First-principles data

Interstitial Ti in monoclinic HfO2 [P21/c] (net spin 1 μB at charge -1 and 0 μB at charge -2) was studied in HSE06 (remark: the host also self-traps holes; such values missed their lab check), where its free-to-bound emission linewidth at 0 K (hole capture in charge state -2) equals 0.41 eV. The (H_i–O_i) defect complex in silicon (N↑ − N↓ equivalent to 0 μB at q = +1 and 1 μB at q = 0) was studied in DD-r²SCAN (remark: one charge is never the lowest (negative U); such values missed their lab check), where its emission linewidth at 0 K for electron capture by the +1 charge state equals 0.08 eV and its free-to-bound emission linewidth at 0 K (hole capture in charge state 0) equals 0.13 eV.